Simulation summary

Calculations on CH₃C(C)CC(CH₃)CO adsorbed on the Ru (101̄1) facet with rev-vdW-DF2 yield a net atoms-in-molecules (AIM) charge of the adsorbate of -1.48 e, a ΔΦ (after minus before adsorption) at one adsorbate per 0.93 nm² of -0.77 eV and a highest-frequency harmonic mode of the adsorbate of 3030 cm^-1. Calculations on a C atom (bonded to 3 F and C) of intact adsorbed CF3COOH on clean Ir(111) (at a coverage of 0.98/nm²) with RPBE ΔSCF on r²SCAN+rVV10 geometries (remark: not checked against measurements) yield a ΔBE(C 1s) vs. C bonded to 3 F and C in CF₃COOH(g) after adding Φ of the adsorbate-free surface of -2.61 eV.